## Nb₃Te₂ in I4/mmm, spin polarization neglected
r2SCAN+rVV10 results
formation energy: -0.4 eV/atom

## PdIrO4 in P2/m, no spin
r²SCAN results
formation energy: -0.7 eV/atom

## ordered PbZr₀.₇₅Ti₀.₂₅O₃ in I4mm
r²SCAN results
formation energy: -2.7 eV/atom

## Dy₂Ir₂Sn in P4/mbm
r²SCAN results
formation energy: -0.8 eV/atom

## Y₆Pd₂C in P2₁/c
HSE results
formation energy: -0.6 eV/atom

## Zn16SnSi16Sb31 in C2
HSEsol results
formation energy: 0.0 eV/atom

## MnNi₄Zn₃ in P4/mmm
r²SCAN results
formation energy: -0.2 eV/atom

## NaAgIn₂Se₄ in I4̄
r²SCAN results
formation energy: -0.8 eV/atom

## InBF₄ in Pnma
r²SCAN results
formation energy: -2.7 eV/atom

## Ag₂ICl₄ in C2/m
r2SCAN+D4 results
formation energy: -0.5 eV/atom

## BiInTeO6 in P-31c
r²SCAN results
formation energy: -1.4 eV/atom

## Ba₂Mg₃F₁₀ in C2/m
r²SCAN results
formation energy: -4.0 eV/atom